Calculated properties

Crystal  Symmetry  Case  Functional  Remark  Result
bare TiN(100)  -  bis(ethylbenzene)molybdenum adsorbed on a full inhibitor layer of aniline (bound by aniline → C6H6N* + ½ H2; 4.5 per nm²), less one molecule per cell,, 1.78 nm² cell  optB88-vdW//r²SCAN+rVV10  not checked against measurements; a structure isn't fully relaxed  E_ads of the molecule (negative = bound) -1.12 eV
4-atom In cluster on bare NiSi(010), in the setting Pnma, whose b is the shortest axis  -  -  r²SCAN+rVV10  the thin slab distorts; the surface is metastable, as it has a lower form; this method missed its lab check; reactions weren't searched for, so a lower one may exist  energy of the configuration with broken surface bonds relative to the lowest-energy intact one 0.03 eV
gas-phase dissociative ionization e⁻ + Se(NHMe)2 → Se(NHMe) + NHMe⁺ (rearranged) + 2 e⁻  -  -  r²SCAN-D4//ωB97X-D3(BJ)  not checked against measurements  minimum energy thermochemically required for the reaction at 0 K 8.07 eV
clean Mo(110) surface  -  surface Mo atom (bonded to 10 Mo, and to Br and Hf of the adsorbate; level with the adsorbate-free surface's top heavy atom; one of 4 alike) beside intact adsorbed HfBr4, coverage 0.89 per nm²  RPBE ΔSCF on r²SCAN+rVV10 geometries  its lab check passed, but had no case like this; partly dissociated, with a bond stretched by over 18%  molybdenum 3d5/2 electron binding energy below the Fermi level after calibration against a single experimental peak 227.64 eV; binding energy offset of the molybdenum 3d5/2 photoemission peak from the substrate's own peak -0.26 eV
second intermediate in the aqueous cleavage of the Si-O bond of Si(OH)3-OTi(OH)3 (a cluster model of a silicate of Ti) by HF  -  3 further explicit waters, etchant at 1 mol/L, associative path; at this point: adduct  ωB97M-V/SMD//B3LYP-D4  -  WBI of the Si–O bond to the leaving group 0.41; IAO charge on the central Si atom 1.92 e; leaving O atom charge (IAO) -0.80 e; Wiberg bond order of the new Si–F bond 0.50
*CH2CO → *CH2C + *O over Ir(111)  -  -  rev-vdW-DF2  not checked against measurements  reaction energy with each species adsorbed separately -0.23 eV
TaCr2  Fd-3m  r2SCAN structure  DFT-PBEsol  -  Sharvin conductance per unit area through the (001) plane 0.736 ×10¹⁵ S/m²; Sharvin conductance per unit area through the (110) plane 0.743 ×10¹⁵ S/m²; Sharvin conductance per unit area through the (111) plane 0.739 ×10¹⁵ S/m²
diamond cubic silicon  Fd-3m  defect pair of carbon on a lattice site and zinc on a lattice site (C_{Si}–Zn_{Si}), charge -1, spin 1/2, about Cs symmetry, nucleus: Zn with 1 C at 2.12 Å and 3 Si at 2.42 to 2.53 Å, part of the defect, 2.51 Å from the atom with the most spin  r²SCAN on HSE06 geometries  -  ⁶⁷Zn quadrupolar coupling constant CQ 27.2 MHz; N↑ − N↓ in the atom's Voronoi cell 0.106 electrons
amorphous In-Ga-Zn oxide (In:Ga:Zn = 1:4:1)  -  metal with a share of the trapped electrons at an O vacancy holding one H (charge -1; with two electrons trapped on metals)  HSE06 on r²SCAN geometries  such values missed their lab check, which had only other elements; a learned potential made the glass; some sites include a lasting rearrangement of the glass; most sites are probably less stable than at charge +1  average absolute ¹¹⁵In quadrupole coupling constant C_Q over 4 sites occupied by In 321 MHz; min abs(C_Q) for ¹¹⁵In over 4 sites where that atom is In 154 MHz; ¹¹⁵In quadrupole coupling e²qQ/h (C_Q), largest magnitude among 4 sites occupied by In 536 MHz; 1σ variation over 4 In sites in the unsigned ¹¹⁵In NMR quadrupolar coupling C_Q 159 MHz
β-Si3N4  P63/m  Al on Si's site next to interstitial O, charge 0, spin 1/2, about C1 symmetry, nucleus: N with 1 O at 1.44 Å, 2 Si at 1.78 to 1.81 Å and 1 Al at 1.99 Å, 1.44 Å from the atom with the most spin  DD-PBE0 on HSE06 geometries  -  ¹⁴N isotropic hyperfine coupling constant 1.73 MHz; ¹⁴N anisotropic hyperfine constant b (A∥ = a + 2b) 3.43 MHz; quadrupolar coupling constant CQ for nitrogen-14 5.55 MHz; N↑ − N↓ in the atom's Voronoi cell 0.044 electrons
InGaZnO4 (amorphous)  -  In atom (bonded to 6 O; 3.08 Å from the defect) at interstitial H (charge -1; as a hydroxyl; nearest metals Ga at 2.3 Å, Ga at 2.5 Å, Zn at 2.8 Å, In at 2.9 Å and In at 3.0 Å)  HSE06 on r²SCAN geometries  such values missed their lab check, which had only other elements; a learned potential made the glass; it may ionize in a larger cell; metals trap two of the electrons, and in HSE06 such forms are almost never as stable as charge +1; includes a lasting rearrangement of the glass  ¹¹⁵In NQCC (C_Q) -213 MHz
bare Mo(110) versus AlN(0001), with NH2 on three in four of the top Al atoms and NH3 on the rest  -  initial uptake of MoCl5 after the inhibitor butylphosphonic acid (100 Pa; a full layer wherever it stays), precursor at 10 Pa  transition-state theory on rev-vdW-DF2//r²SCAN+rVV10 (no better than guessing on published processes)  this method missed its lab check on sticking probabilities; first steps on ideal surfaces, not a film's selectivity; this approach missed its lab check on selectivity  orders of magnitude by which uptake on Mo(110) is faster than on AlN at 250 °C -37.4
magnesium substituted for titanium at the (011) twin boundary in C54-structured TiSi2  -  one solute atom per 1.13 nm², with a the shortest axis and c the longest  DFT-PBEsol  not checked against measurements  minimum segregation energy over all sites, relative to a substitutional site in bulk TiSi2 (negative if bound) -0.68 eV
aqueous conversion of [Cu(NH3)2(H2O)4]²⁺ (octahedral, doublet) to [Cu(NH3)2(H2O)3]²⁺ (square pyramidal, doublet)  -  balanced by liquid water  ωB97M-V/SMD//B3LYP-D4 with no outer waters  not checked against measurements  standard Gibbs energy change at 25 °C 6.0 kJ mol⁻¹
isolated neutral Br–I atom pair  -  lowest electronic state found, spin-unrestricted  scalar-relativistic r²SCAN  -  N↑ − N↓ at 0.3 Å separation 4; N↑ − N↓ at 0.35 Å separation 2; N↑ − N↓ at 0.4 Å separation 2; N↑ − N↓ at 0.45 Å separation 2; N↑ − N↓ at 0.5 Å separation 6; N↑ − N↓ at 0.6 Å separation 4
p(2×2) buckled-dimer model of the bare Si0.5Ge0.5(100) surface  -  recoil ejection of Si from the surface, kick along the outward normal to the Si atom, which has 2 Si-Ge and 1 Si-Si bonds to the surface and lies 0.90 Å below the highest atom, 1.22 nm² cell at 0 K, one trajectory after a recoil of 6.718 eV  r²SCAN molecular dynamics  -  net upward shift of the silicon atom 8.03 fs into the trajectory 0.54 Å; net upward shift of the silicon atom 16.8 fs into the trajectory 1.07 Å; net upward shift of the silicon atom 24.73 fs into the trajectory 1.51 Å; net upward shift of the silicon atom 35.13 fs into the trajectory 2.04 Å; net upward shift of the silicon atom 47.83 fs into the trajectory 2.55 Å; net upward shift of the silicon atom 65.32 fs into the trajectory 3.07 Å
gaseous Ru(CO)3  -  -  r²SCAN-D4//PBE0-D3(BJ)  -  triplet energy relative to the singlet state 33.7 kJ mol⁻¹
an O vacancy near the interface of amorphous HfO2 on amorphous In3GaZn2O8  -  1.2 Å into the amorphous In3GaZn2O8 from interface 1, total charge +1, reaction: H in the O vacancy → the vacancy + H on a nearby anion  r²SCAN + transition-state theory with a kT/h prefactor  one path at one site in one model; the products have a lower arrangement; not checked against measurements  log10 kr (s⁻¹, ZPE-corrected, T = 125 °C) 6.8; log10 kr (s⁻¹, ZPE-corrected, T = 400 °C) 9.6
Bi_2 cluster on graphene  -  lowest form found, unreacted with the surface  DFT-PBEsol  the same calculation in r2SCAN+rVV10 missed its lab check  average adatom–adatom binding energy per atom of the cluster, isolated-adatom reference (positive = attractive) 1.54 eV; adatom detachment energy (one atom, final state an isolated adatom) 3.09 eV; binding energy per atom relative to free atoms (positive = bound) 1.58 eV
Bi_5/α-Al2O3(0001) (clean surface)  -  lowest heaped or upright form  r²SCAN+rVV10  -  min. d(Bi–Bi), intracluster 2.97 Å; closest contact with a surface O atom 2.30 Å; sum of the Bader charges of the cluster atoms 0.14 e; total Hirshfeld spin moment of the cluster 1.0 μB; metal–support adhesion energy of the whole cluster, with the free cluster held in its adsorbed shape (positive if bound) 2.46 eV
Σ33(441)[1-10] symmetric tilt GB in fcc Rh  -  -  DFT-PBEsol  the same calculation in r2SCAN missed its lab check; a lower structure may exist; may depend on the cell's size  grain boundary energy 1.522 J/m2
cubic yttrium oxide  -  hydrogen interstitial (H_{i}), charge +1  DFT-r2SCAN  such values missed their lab check, which had only other elements  initial-state Y 3d core-level binding energy shift relative to the pristine crystal for an atom 2.3 Å from the defect center 0.32 eV; initial-state chemical shift of the Y 3d binding energy with respect to the defect-free host, averaged over 2 atoms located 2.7 Å from the center of the defect 0.38 eV; initial-state chemical shift of the Y 3d binding energy with respect to the defect-free host, averaged over 2 atoms located 3.1 Å from the center of the defect 0.26 eV; initial-state Y 3d core-level binding energy shift relative to the pristine crystal for an atom 3.2 Å from the defect center 0.24 eV; initial-state Y 3d core-level binding energy shift relative to the pristine crystal for an atom 3.7 Å from the defect center 0.54 eV
reaction Rh(CO)2(g) + e⁻ → Rh(CO)⁻(g) + CO⁺(g) + e⁻  -  -  B2GP-PLYP-D3(BJ)//ωB97X-D3(BJ)  not checked against measurements  minimum energy thermochemically required for the reaction at 0 K 14.05 eV
wurtzite AlN with La on 33.3% of the cation sites  -  (0001) film at -3% biaxial strain, one quasi-random Al32La16N48 cell  DFT-r2SCAN  not checked against measurements  lattice parameter a 3.285 Å; unit-cell parameter c 5.556 Å
gas-phase dissociative electron attachment e⁻ + ScCl2(OEt) → ScCl2⁻ + OEt  -  -  CCSD(T)//ωB97X-D3(BJ)  not checked against measurements; spin-contaminated; a structure keeps a stray imaginary mode  minimum energy thermochemically required for the reaction at 0 K 3.77 eV
amorphous phase of Hf2Si2O5N2  -  reaction Si-N + NH3 → Si-NH2 + H-N of one molecule with one Si-N bond, at one 1.78 Å bond picked for a low transition state, with the attacked Si bonded to 2 O and 2 N, and the leaving N to 1 Si and 3 Hf at angles of 98°, 112° and 136° to the bond  r²SCAN on r²SCAN+rVV10 geometries  barely checked against measurements; a learned potential made the glass; other bonds change too; probably about 0.2 eV too low, to judge by coupled cluster on molecules; the search is unsure in glasses with a metal; the highest of 2 saddles; includes the molecule's move from another atom, where it may react more easily; a higher saddle may lie on the way  transition-state energy above the molecule's lowest state beside the bond 0.39 eV
amorphous In-Ga oxide (In:Ga = 1:5)  -  O atom (bonded to 3 Ga; 3.00 Å from the defect) at an O vacancy (charge +2; the missing O was bonded to 1 In and 3 Ga; nearest metals In at 2.0 Å, Ga at 2.2 Å, Ga at 2.4 Å, Ga at 2.8 Å and Ga at 3.3 Å)  DFT-r2SCAN  such values missed their lab check; a learned potential made the glass; includes a lasting rearrangement of the glass  electric quadrupole coupling constant C_Q of the O-17 nucleus 5.62 MHz; asymmetry ηQ of the quadrupole coupling tensor 0.59
amorphous SiO2 with 4.1 OH per nm²  -  reaction O-H* + O-Hf(OH)3* → (O)2Hf(OH)2* + H2O (condensation; following O-H* + HfCl4 → O-HfCl3* + HCl and then O-HfCl3* + H2O → O-HfCl2(OH)* + HCl and then O-HfCl2(OH)* + H2O → O-HfCl(OH)2* + HCl and then O-HfCl(OH)2* + H2O → O-Hf(OH)3* + HCl; the grafted Hf is bonded to one O and one OH of the surface), 1.45 nm² cell  r²SCAN+rVV10  one patch of a glass that a learned potential made  Bader charge of the reacting Hf atom at the transition state 2.73 e; Bader charge of the reacting H atom at the transition state 0.64 e
fivefold site of GaF3(01-12)  -  top Ga atom (originally bonded to 5 F) carrying 2 Me2amd (the surface has 2 F fewer; Me2amd = N,N'-dimethylacetamidinate), 2.01 nm² cell  r²SCAN+rVV10  a state may be metastable  net Bader charge on the Ga atom 2.03 e; sum of the Bader charges of the ligands -0.82 e; outward displacement of the Ga atom 1.14 Å; shortest surface bond of the Ga atom 1.90 Å; number of unbroken bonds between the Ga atom and the surface 3
OH-terminated amorphous HfO2 (6.7 OH nm⁻²)  -  reaction O-H* + HfCpCl3 → O-HfCl3* + CpH (HfCpCl3 = trichloro(cyclopentadienyl)hafnium) at a full inhibitor layer of bis(dimethylamino)dimethylsilane (bound by SiMe2(NMe2)2 + H* → SiC4H12N* + C2H7N; 1.7 per nm²), 1.19 nm² cell, gas at 10 Pa  transition-state theory on r²SCAN+rVV10  not checked against measurements; one patch of a glass that a learned potential made; with estimated vibrations  log10 of the forward prefactor in s⁻¹ at 250 °C, with the adsorbed state as the initial state 12.0; common logarithm of the forward reaction rate coefficient (per second, from the adsorbed state) at 250 °C 1.5
CaF2 (111)  -  reaction Ca(acac)* + F* → Ca vacancy + CaF(acac)(g) at a top Ca atom (originally bonded to 7 F), 1.52 nm² cell  r²SCAN+rVV10  not checked against measurements  ΔE_des of the etch product 5.45 eV
CoSi  P213  randomly placed P atoms on Si sites, 6.2 per 100 lattice sites, or 12% of the Si sites  DFT-PBEsol  -  crystal density 6.90 g cm⁻³; (V − V_perfect)/V_perfect at equal number of lattice sites (uncertainty ≥ 0.5 pp) -0.4 %